Simulation summary

* (101)-oriented α-cristobalite SiO2 with a single-silanol surface concentration of 4.9 × 10¹⁴ cm⁻², O atom (in Cl3H2HfO2Y; bonded to 2 H and Y) of the adsorbed product of the step Y-O-H* + HfCl4 → Y-O-HfCl3* + HCl (earlier: YCp3 binds at O-H and loses Cp as CpH, then H2O replaces the grafted group's Cp with OH, releasing CpH (twice)), at a coverage of 0.61/nm²: r2SCAN+rVV10 (remark: one OH had gained or lost an atom beforehand, which the equation doesn't show; the product may have lower forms) shortest O–H bond 0.96 Å, d_max(O–H) 0.97 Å, internuclear distance of the oxygen-yttrium bond 2.41 Å, vertical position with respect to the top non-H surface atom prior to adsorption 1.5 Å
* Al (Fm-3m, No. 225), hop of a single Rh impurity into an adjacent Al vacancy, jump vector (0, 0.5, 0.5) in fractional coordinates, jump length 2.83 Å: LAK + a wind-force scattering model (remark: the same calculation in r2SCAN missed its lab check) electromigration wind-force coefficient K, Z*_wind × ρ, with j parallel to the jump vector (negative = force in the direction of electron flow) -499 μΩ·cm
* a-Al2O3 (7.2 OH/nm²), reaction O-H* + MoO2Cl2 → O-MoO2Cl* + HCl at a full inhibitor layer of bis(dimethylamino)dimethylsilane (bound by SiMe2(NMe2)2 + H* → SiC4H12N* + C2H7N; 1.8 per nm²), supercell area of 1.11 nm²: rev-vdW-DF2//r2SCAN+rVV10 (remark: not checked against measurements; one patch of a glass that a learned potential made; the slab has a lower form) energy of the transition state with respect to the separated reactants -0.14 eV, ΔE‡ (from the adsorbed state) 1.06 eV, reaction energy to the adsorbed products, relative to the separated reactants -0.66 eV, reaction energy between isolated reactants and isolated products -0.54 eV
* N_O in amorphous In-Zn oxide (In:Zn = 1:5), O site originally coordinated by four Zn atoms at 1.94, 1.96, 1.96 and 2.03 Å: r2SCAN (remark: a learned potential made the glass; not checked against measurements, and a related check on crystals missed; the RPA puts such levels lower in energy; one site in one model) transition level ε(+1/-1) measured down from the CBM 0.59 eV